First-principles data

Task: estimate the r2SCAN result for ScZr2ZnO (P4/mmm).
Answer: wavelength of the reflectance dip 580 nm and minimum reflectance of the dip 50 %

Task: estimate the r2SCAN result for MnPt₅Bi (P4/mmm, No. 123).
Answer: μ_Mn 4.12 Bohr magnetons

Q: What does HSE06 give for Mn₆O₇F₅ (Cm, No. 8)?
A: The theoretical band gap is 3.0 eV.

Q: What does r2SCAN give for Sr₃Al₂HfO₉ (P3̄m1, No. 164)?
A: The wavelength of the reflectance dip is 610 nm and the minimum reflectance of the dip is 2 %.

Task: estimate the r2SCAN result for V5Mo4Ni (P4/mmm).
Answer: V 3d electron count per atom (filled states) 3.9, normalized first moment of the occupied V 3d projected density of states about EF -1.78 eV, Mo 4d electron count per atom (filled states) 5.4, normalized first moment of the occupied Mo 4d projected density of states about EF -2.26 eV, Ni 3d electron count per atom (filled states) 8.7 and normalized first moment of the occupied Ni 3d projected density of states about EF -2.42 eV

Task: estimate the r2SCAN result for La8Mg2Al (C2/m).
Answer: hyperbolic spectral bandwidth Δ(ħω) 0.00 eV and mean interband ε″ (800–2500 nm) 51

Q: What does r2SCAN give for Ti₂Mo₆Al (C2/m, No. 12)?
A: The elastic tensor component C46 is 8.2 GPa.

Q: What does r2SCAN give for SrPd₃Sn (Imma, No. 74)?
A: The mean Sr Bader volume is 20.2 Å³, the mean Pd Bader volume is 23.6 Å³ and the mean Sn Bader volume is 22.9 Å³.

Task: estimate the HSE06 result for C₄H₂₀FO₄P (I4₁/a, No. 88).
Answer: theoretical Eg^dir 7.99 eV and bandgap calculated with spin–orbit coupling (SOC) 7.99 eV

Q: What does r2SCAN give for NbFe₄Sn (F4̄3m, No. 216)?
A: The reflectance at 450 nm is 53 %, the reflectance at 550 nm is 57 %, the reflectance at 633 nm is 58 % and the reflectance at 650 nm is 57 %.

Q: What does r2SCAN+rVV10 give for Tl₂TiSb₂Se₆ (C2/m, No. 12)?
A: The density of states effective mass for electrons is 9.7 m₀, the CB effective density of states at room temperature is 7.6e+20 cm^-3, the gap to the next-higher conduction band is 0.00 eV, the hole effective mass is 0.21 m₀, the density-of-states mass md* for holes is 0.27 m₀ and the effective density of states in the valence band at room temperature is 3.5e+18 cm^-3.

Task: estimate the r2SCAN+rVV10 shifted to the HSE06 gap result for Cs2CeAc2S6 (C2/m).
Answer: theoretical onset–gap separation (E_onset − E_gap) 0.17 eV, direct-transition absorption onset at α = 10 × 10⁴ cm⁻¹ 2.81 eV, direct absorption coefficient at 589 nm 0.00 per μm and limiting efficiency of a 0.5-micrometre-thick solar cell based on the direct absorption spectrum 8.3 %

Task: estimate the r2SCAN+rVV10 result for BaPtAuSb2 (P21/m).
Answer: D(EF) with spin-orbit interaction 0.29 per eV per atom

Task: estimate the r2SCAN result for CaNb₂Ru₃ (P4/mmm, No. 123).
Answer: imaginary part of the dielectric constant due to interband transitions at 0.5 eV 52, imaginary part of the dielectric constant due to interband transitions at 0.75 eV 45, imaginary part of the dielectric constant due to interband transitions at 1 eV 43, imaginary part of the dielectric constant due to interband transitions at 1.25 eV 36, imaginary part of the dielectric constant due to interband transitions at 1.5 eV 36 and imaginary part of the dielectric constant due to interband transitions at 2 eV 28

Task: estimate the HSE06 result for C₁₅H₁₉CuN₃O₂ (P1̄, No. 2).
Answer: size of the largest magnetic moment inside any copper atomic sphere 0.66 Bohr magnetons

Q: What does r2SCAN+rVV10 give for C₁₇H₁₄N₂O₃ (P1̄, No. 2)?
A: The formation enthalpy is -0.2 eV atom⁻¹.